formula, space group, functional, mean atomic volume [Å³ per atom]
orthorhombic Cu1 Hf1 Pt1, "Cmcm, orthorhombic", r²SCAN, 16.4
rhombohedral Be1 O3 Si1, "R-3c, rhombohedral", r²SCAN, 7.3